Simulation summary

Formula, System, Method, Remark, ZPE correction to the forward barrier (H) [eV], Zero-point correction to the forward migration or reaction barrier for ²H [eV], "Zero-point shift of the backward barrier, protium [eV]", "ΔE_ZPE,rev (D) [eV]", "Change in reaction energy due to zero-point energy, for hydrogen [eV]", "ZPE(final state) − ZPE(initial state), D isotope [eV]"
vacant O site near the interface of (001)-oriented monoclinic HfO₂ on amorphous SiO₂, "6.0 Å into the amorphous SiO2 from interface 1, total charge 0, reaction: Si-Si + HCl → Si-Cl + H-Si", r2SCAN meta-GGA, one path at one site in one model; the reactants have a lower arrangement; only H's modes are counted; not checked against measurements, -0.075, -0.053, -0.105, -0.075, 0.030, 0.021
Si dangling bond back-bonded to two Si and one O near the SiO₂/Si(001) interface, "1.2 Å into the Si from interface 1, total charge 0, reaction: Si-F + H2O → Si-OH + HF", r2SCAN meta-GGA, one path at one site in one model; only H's modes are counted; not checked against measurements, -0.130, -0.092, -0.104, -0.074, -0.026, -0.018
normal Si-O bond close to the Si(001)/HfO₂ interface, "0.1 Å into the Si from interface 2, the lower (001) face of Si against HfO2, total charge 0, reaction: Si-O + H2 → Si-H + H-O", r2SCAN meta-GGA, one path at one site in one model; the products have a lower arrangement; only H's modes are counted; not checked against measurements, 0.040, 0.028, -0.100, -0.070, 0.139, 0.099
V_N near the SiO₂/GaN interface on the polar faces of GaN, "3.9 Å into the GaN from interface 1, the Ga face, (0001), of GaN against SiO2, total charge +1, reaction: the N vacancy + H2 → 2 H on its cations", r2SCAN meta-GGA, one path at one site in one model; the H2 is bound to the site; the products have a lower arrangement; only H's modes are counted; not checked against measurements, -0.076, -0.054, -0.014, -0.010, -0.062, -0.044
V_O near the interfaces of SiO₂ on the two polar faces of 4H-SiC, "2.6 Å into the amorphous SiO2 from interface 2, the C face, (000-1), of 4H-SiC against SiO2, total charge 0, reaction: Si-Si + H2O → Si-OH + H-Si", r2SCAN meta-GGA, "one path at one site in one model; the top is that of the reactants' approach, before the bond breaks; the reactants have a lower arrangement; the bond breaks after this top; only H's modes are counted, with one too many at the saddle; not checked against measurements", -0.008, -0.005, 0.056, 0.040, -0.064, -0.045
"O vacancy near the interface between amorphous HfO₂ and monolayer MoS₂, HfO₂ on top", "3.1 Å into the amorphous HfO2 from interface 1, total charge +2, reaction: among the atoms of H in the O vacancy + H on a nearby anion, a step that breaks O-H and forms Hf-H, O-H and O-H", r2SCAN+rVV10, "one path at one site in one model; a more direct path may be much lower; only H's modes are counted, with one too many at the saddle; not checked against measurements", -0.081, -0.058, -0.030, -0.021, -0.051, -0.036
"O vacancy near the interface between amorphous SiO₂ and monolayer MoS₂, SiO₂ on top", "3.2 Å into the amorphous SiO2 from interface 1, total charge 0, reaction: Si-Si + H2O → Si-OH + H-Si", r2SCAN+rVV10, "one path at one site in one model; an end point may not be fully relaxed; may include a change elsewhere in the stack; the reactants have a lower arrangement; only H's modes are counted, with one too many at the saddle; not checked against measurements", -0.053, -0.037, 0.018, 0.013, -0.071, -0.050
"O vacancy near the interface between amorphous HfO₂ and monolayer WS₂, HfO₂ on top", "1.6 Å into the amorphous HfO2 from interface 2, total charge +1, reaction: H in the O vacancy → the vacancy + H on a nearby anion", r2SCAN+rVV10, one path at one site in one model; may include a change elsewhere in the stack; only H's modes are counted; not checked against measurements, -0.060, -0.042, -0.174, -0.123, 0.114, 0.081
a regular Al-O bond near the interface of amorphous Al2O3 on SnO(001), "0.4 Å into the amorphous Al2O3 from interface 1, total charge 0, reaction: Al-O + HF → Al-F + H-O", r2SCAN+rVV10, "one path at one site in one model; the bonds that change differ from those named; an end point may not be fully relaxed; may include a change elsewhere in the stack; more than one step, with one saddle converged; the path dips below its start; HSE06 and r2SCAN have different tops; only H's modes are counted; not checked against measurements", -0.124, -0.088, -0.149, -0.106, 0.025, 0.018